Simulation summary

[B2GP-PLYP-D3(BJ)//ωB97X-D3(BJ)] gas-phase dissociative electron attachment e⁻ + BMe(OMe)2 → BMe(OMe) + OCH3⁻ (remark: not checked against measurements): reaction threshold energy from thermochemistry at 0 K = 4.20 eV